First-principles data

| Formula | Symmetry | System | Theory | Remark | Result |
|---|---|---|---|---|---|
| reaction Rh(C2H4)2(acac)* → Rh(CH3C(O)CHC(CH2)O)(C2H4)2* + H* on Rh(111) precovered with 10.2 Si per nm² | - | 1.57 nm² cell, acac: acetylacetonate | rev-vdW-DF2 | this method missed its lab check on clean surfaces' barriers; the surface itself rearranges; the clean surface's value is doubtful; it binds differently on the clean surface | transition-state destabilisation relative to the clean surface, both energies referenced to the gas (positive = less stable) -0.56 eV |
| Ir in place of one Ni atom 4.0 Å below the ferromagnetic Ni(111) surface | - | - | BEEF-vdW on rescaled rev-vdW-DF2 geometries | the same calculation in rev-vdW-DF2 missed its lab check on pure metals | E_f(Ir_Ni) vs. solid Ir and FM bulk Ni 0.10 eV |
| S at the Σ7 (0001) twist GB in hcp Ru | - | solute concentration at the boundary of 1 atom/1.33 nm² | r²SCAN | this method missed its lab check | E_seg,min (from a bulk Ru substitutional site, negative if bound) -1.49 eV |
| reaction SiH3N(CH3)2* → N(CH3)2* + SiH3* on Si-terminated PtSi(011) (axes b < a < c) precovered with 6.3 Cl per nm² | - | 1.58 nm² of surface per periodic cell | optB88-vdW//rev-vdW-DF2 | the same calculation in rev-vdW-DF2 missed its lab check on clean surfaces' barriers; the surface itself rearranges | activation barrier relative to the adsorbed reactant 1.16 eV; TS energy vs. gas-phase reactant 0.66 eV |
| amorphous phase of InGaZnO4 (3 K/ps quench) | - | O atom (bonded to 2 In and 1 Ga at 1.81 to 2.20 Å), defect-free quenched configuration #6 | LAK on r²SCAN geometries | such values missed their lab check; a learned potential made the glass | electric quadrupole coupling constant C_Q of the O-17 nucleus 5.05 MHz |
| AlN (P63mc) at a doping level of 1.3×10²¹ cm⁻³ (2.78% substitution of Al by Tl) | - | periodically repeated neutral dopants, lattice constants fixed at the undoped r2SCAN values, no SOC | HSE06 on r²SCAN geometries | not checked against measurements | energy shift of the top of the valence band on doping, with the cores of the host atoms lined up 0.045 eV; Bloch character retained by the valence band edge 82 %; proportion of the VBM wavefunction residing on Tl 3.7 %; dopant-induced CB edge shift (host-core reference) -0.633 eV; CBM spectral weight 63 %; projection of the CBM state onto Tl 28 % |
| clean InAs(110) | - | etch step *InBr2 + Br2(g) → *InBr2-Br + Br (on 1 As), where Br is shared with In (Br2 splitting its Br-Br bond; once the site has reacted with 2 Br2), simulation cell with a 1.57 nm² cross-section parallel to the surface | r²SCAN+rVV10 | not checked against measurements; a higher saddle may lie on the way; a lower path may exist; the saddle covers only a later part of the step; the saddle may be that of another motion | energy barrier from the start of the reaction path 0.22 eV; E_TS relative to the separated reactants -1.19 eV |
| hydroxylated (0001) surface of hexagonal La2O3 with 10.0 OH groups per square nanometer | - | band of the O-H stretch of OH bonded to three La (3 modes per cell) at the reacting site before the step O-H* + HfCl4 → O-HfCl3* + HCl, cell covering 1.2 square nanometres | PBEsol | not checked against measurements; one of several forms of this termination; rough, from few k-points | infrared band strength per cell, summed over the two in-plane axes 0.8 km/mol |
| Al3Zr intermetallic | I4/mmm | ZrAl3 prototype, tI16 | PBEsol on rescaled r²SCAN geometries | not checked against measurements | bulk ballistic conductance per unit area along [1-1-1] at 300 K 0.315 ×10¹⁵ S/m² |
| wurtzite BeO containing 25 at.% magnesium relative to total cations | - | stress-free, single Be36Mg12O48 special quasirandom structure, lowest-barrier path found without constraints for polarization reversal in 48 formula units | r²SCAN+rVV10 | - | transition-state cell volume normalized per cation site 16.04 Å^3; c/a ratio at the transition state 1.600; theoretical band-gap energy (at the transition state) 5.99 eV |
| otherwise unpassivated GaN(10-10) surface | - | reaction B(C2H5)3(g) + NH2* → NH(B(C2H5)2)* + C2H6(g) (exchange with a surface group; the two bonds swap partners) at a surface Ga atom, with an H-terminated N neighbour, 1.32 nm² supercell | RPBE//r²SCAN+rVV10 | not checked against measurements | barrier height with respect to an intermediate 1.17 eV; TS energy vs. separated reactants 0.62 eV; barrier for the back reaction of the adsorbed products 1.36 eV |
| CuAl2 intermetallic | I4/mcm | calcium diffusing by the vacancy mechanism, substitutional on the Al site, paired with V_Al | RPBE on r²SCAN geometries | not checked against measurements | binding energy of the solute–vacancy pair (positive values mean binding) 1.37 eV |
| amorphous hydrogenated silicon with 10 at.% hydrogen content (simulated as H12Si108) | - | reaction Si-H + H2S → Si-SH + H2 of one molecule with one Si-H bond, average of 3 typical bonds | r²SCAN+rVV10 | barely checked against measurements; a learned potential made the glass; some cells of the glass have a lower form; probably about 0.2 eV too low, to judge by coupled cluster on molecules | TS energy (relative to the isolated molecule and bare glass) 1.85 eV |
| amorphous SiO2 with 4.1 OH/nm² | - | band of the rock of CH3 bonded to O (mixed with the O-C stretch of CH3 bonded to O; 5 modes per cell) at the reacting site after the step O-H* + O-Hf(OMe)3* → (O)2Hf(OMe)2* + MeOH (earlier: Hf(OMe)4 monomer binds at O-H and loses OMe as MeOH), cell covering 1.5 square nanometres | PBEsol | not checked against measurements; one small patch, and a learned potential made the glass; the product may have lower forms; rough, from few k-points | infrared band strength per cell, summed over the two in-plane axes 240 km/mol |
| zinc-blende GaAs | F-43m | iridium dopant on a gallium site (Ir_Ga), charge +1, spin 1/2, about C3v symmetry, nucleus: Ir with 4 As at 2.38 to 2.40 Å, part of the defect and with the most spin | PBEsol on HSE06 geometries | transition-metal guests' couplings missed their lab check; sensitive to the k-mesh; the orbital term is left out, and may be large; the isotropic part lacks core polarization | anisotropic ¹⁹³Ir hyperfine constant b (A∥ = a + 2b) 18.8 MHz |
| the reaction CH3CHC* → CH2CHC* + H* on Pt(111) | - | - | rev-vdW-DF2 | not checked against measurements | energy change of the surface reaction, each species adsorbed on its own 0.14 eV |